Calculated properties

## aqueous [Ba(H3SiO4)(H2O)7]⁺, dodecahedral, singlet, ligand bound by 1 OH, protonated at O ×2 and coordinated O; ligand, in any protonation state: silicate
ωB97M-V/SMD//B3LYP-D4 with no outer waters results
Ba IAO atomic charge: 1.84 e
total IAO charge on coordinated H₃SiO₄: -0.75 e
mean net charge per inner-sphere water molecule in the intrinsic atomic orbital basis: -0.01 e
charge of the most positive hydrogen atom in the intrinsic atomic orbital basis: 0.424 e